Simulation summary

| Compound | Symmetry | Functional | Remark | Formation energy [eV/atom] | experiment |
|---|---|---|---|---|---|
| AlB2-type ThSi₂ | - | HSE06 | - | -0.65 | formation enthalpy -174.1 kJ/mol (hexagonal, 298 K) |
| BaZnP₂O₇ | P1̄ | r2SCAN | - | -2.62 | - |
| Sb5O7I | P21/c | optB86b-vdW | - | -1.30 | - |
| Nb₃Au | Pm3̄n | r2SCAN0 | - | -0.15 | - |
| 1T-ZrS₂ | - | MS2 | - | -1.69 | formation enthalpy -577.4 kJ/mol (hexagonal, 298 K) |
| LaB₆ | Pm3̄m | vdW-DF3-opt2 | - | -0.57 | formation enthalpy -400.4 kJ/mol (298 K, solution calorimetry in Pt) |
| PbBi2S4 | Pnma | PBEsol | - | -0.44 | - |
| Na₃WO₄Cl | P4/nmm | HSE06, corrected for spin-orbit coupling | - | -2.12 | - |
| BaZnF₄ | Cmc2₁ | HSE06+D3 | - | -3.32 | - |
| GdCd₄O(BO₃)₃ | Cm | r2SCANh | - | -2.24 | - |
| gamma′-Ni₃Al | - | r2SCAN | - | -0.42 | formation enthalpy -36.6 kcal/mol (L1_2) |
| Ca3Ga3TaSi2O14 | P321 | B3LYP | - | -2.90 | - |
| TiRh₃ | Pm3̄m | r2SCAN+D3 | - | -0.68 | - |
| ottemannite Sn2S3 | Pnma | BLYP | it relaxed far from the starting structure | -0.36 | formation enthalpy -63 kcal/mol (298 K) |
| CrB-type YSi | - | revTPSS | - | -0.98 | formation enthalpy -135 kJ/mol (298 K) |
| CsInCl3 | I4/m | PBE+D3 | - | -1.61 | - |